Calculated properties

gaseous InMe2(NMe2) (name: (dimethylamido)dimethylindium) was studied in binary-encounter-Bethe (BEB) theory on G0W0 levels//ωB97X-D3(BJ) (remark: not checked against measurements), where its total EI cross section (50 eV) equals 19.2 Å², its total EI cross section (70 eV) equals 20.3 Å², its total EI cross section (100 eV) equals 19.7 Å², its total EI cross section (200 eV) equals 15.7 Å², its total EI cross section (500 eV) equals 9.31 Å² and its total EI cross section (1000 eV) equals 5.68 Å².
gaseous Ru(acac) (name: (acetylacetonato)ruthenium) was studied in binary-encounter-Bethe (BEB) theory on G0W0 levels//ωB97X-D3(BJ) (remark: not checked against measurements; a ground state's spin is unsure), where its total EI cross section (50 eV) equals 24.1 Å², its total EI cross section (70 eV) equals 25.3 Å², its total EI cross section (100 eV) equals 24.6 Å², its total EI cross section (200 eV) equals 19.8 Å², its total EI cross section (500 eV) equals 11.8 Å² and its total EI cross section (1000 eV) equals 7.17 Å².
gaseous PtMe2(PMe3) (name: dimethyl(trimethylphosphine)platinum) was studied in binary-encounter-Bethe (BEB) theory on Hartree-Fock orbitals with an ωB97M-V threshold (remark: not checked against measurements), where its total EI cross section (50 eV) equals 24.0 Å², its total EI cross section (70 eV) equals 25.2 Å², its total EI cross section (100 eV) equals 24.4 Å², its total EI cross section (200 eV) equals 19.2 Å², its total EI cross section (500 eV) equals 11.2 Å² and its total EI cross section (1000 eV) equals 6.78 Å².
gaseous Mo(cod)(CO)3 (name: tricarbonyl(1,5-cyclooctadiene)molybdenum) was studied in binary-encounter-Bethe (BEB) theory on G0W0 levels//ωB97X-D3(BJ) (remark: not checked against measurements), where its total EI cross section (50 eV) equals 35.2 Å², its total EI cross section (70 eV) equals 37.4 Å², its total EI cross section (100 eV) equals 36.6 Å², its total EI cross section (200 eV) equals 29.3 Å², its total EI cross section (500 eV) equals 17.4 Å² and its total EI cross section (1000 eV) equals 10.6 Å².
gaseous Ir(Me-amd)(C2H4) (name: (N,N'-dimethylacetamidinato)(ethylene)iridium) was studied in binary-encounter-Bethe (BEB) theory on G0W0 levels//ωB97X-D3(BJ) (remark: not checked against measurements), where its total EI cross section (50 eV) equals 30.8 Å², its total EI cross section (70 eV) equals 31.9 Å², its total EI cross section (100 eV) equals 30.7 Å², its total EI cross section (200 eV) equals 24.1 Å², its total EI cross section (500 eV) equals 14.0 Å² and its total EI cross section (1000 eV) equals 8.47 Å².
gaseous AlMe(OSiH3) (name: methyl(siloxo)aluminium) was studied in binary-encounter-Bethe (BEB) theory on G0W0 levels//ωB97X-D3(BJ) (remark: not checked against measurements), where its total EI cross section (50 eV) equals 12.0 Å², its total EI cross section (70 eV) equals 12.3 Å², its total EI cross section (100 eV) equals 11.8 Å², its total EI cross section (200 eV) equals 9.05 Å², its total EI cross section (500 eV) equals 5.18 Å² and its total EI cross section (1000 eV) equals 3.11 Å².
Within binary-encounter-Bethe (BEB) theory on G0W0 levels//ωB97X-D3(BJ), gaseous AlH(OiPr) (name: hydrido(isopropoxo)aluminium) (remark: not checked against measurements) is found to have a total EI cross section (50 eV) of 13.6 Å², a total EI cross section (70 eV) of 14.2 Å², a total EI cross section (100 eV) of 13.7 Å², a total EI cross section (200 eV) of 10.7 Å², a total EI cross section (500 eV) of 6.22 Å² and a total EI cross section (1000 eV) of 3.75 Å².
gaseous Nb(SH) (name: (sulfanyl)niobium) was studied in binary-encounter-Bethe (BEB) theory on G0W0 levels//ωB97X-D3(BJ) (remark: not checked against measurements), where its total EI cross section (50 eV) equals 12.2 Å², its total EI cross section (70 eV) equals 12.0 Å², its total EI cross section (100 eV) equals 11.1 Å², its total EI cross section (200 eV) equals 8.21 Å², its total EI cross section (500 eV) equals 4.60 Å² and its total EI cross section (1000 eV) equals 2.73 Å².
Within binary-encounter-Bethe (BEB) theory on G0W0 levels//ωB97X-D3(BJ), gaseous AlH(SiMe3) (name: hydrido(trimethylsilyl)aluminium) (remark: not checked against measurements) is found to have a total EI cross section (50 eV) of 17.8 Å², a total EI cross section (70 eV) of 17.9 Å², a total EI cross section (100 eV) of 16.7 Å², a total EI cross section (200 eV) of 12.4 Å², a total EI cross section (500 eV) of 6.97 Å² and a total EI cross section (1000 eV) of 4.14 Å².
Within binary-encounter-Bethe (BEB) theory on G0W0 levels//ωB97X-D3(BJ), gaseous SnCl(NMe2)2 (name: chlorobis(dimethylamido)tin) (remark: not checked against measurements) is found to have a total EI cross section (50 eV) of 24.3 Å², a total EI cross section (70 eV) of 25.3 Å², a total EI cross section (100 eV) of 24.2 Å², a total EI cross section (200 eV) of 18.8 Å², a total EI cross section (500 eV) of 10.8 Å² and a total EI cross section (1000 eV) of 6.50 Å².